Simulation summary

| formula | symmetry | functional | remark | intrinsic a-axis conductivity normalised by the relaxation time τ at 300 K [×10¹⁸ per Ω m s] | intrinsic a-axis conductivity normalised by the relaxation time τ at 600 K [×10¹⁸ per Ω m s] | intrinsic a-axis conductivity normalised by the relaxation time τ at 900 K [×10¹⁸ per Ω m s] | intrinsic c-axis conductivity normalised by the relaxation time τ at 300 K [×10¹⁸ per Ω m s] | intrinsic c-axis conductivity normalised by the relaxation time τ at 600 K [×10¹⁸ per Ω m s] | intrinsic c-axis conductivity normalised by the relaxation time τ at 900 K [×10¹⁸ per Ω m s] |
|---|---|---|---|---|---|---|---|---|---|
| SbAsTeSe2 | R3m | r2SCAN with spin–orbit coupling | The undoped crystal's own electrons and holes change the coefficient by 10 μV/K or more up to 10¹⁹ per cm³ at 600 K and up to 10²⁰ at 900 K, and the second set's often at heavier doping and lower temperature too. Those values hang on the gap, and on giving electrons and holes the same relaxation time. r2SCAN usually makes a gap too narrow. HSE06 gives these bands a gap of 0.32 eV | 0.028 | 0.53 | 2.2 | 0.016 | 0.24 | 0.95 |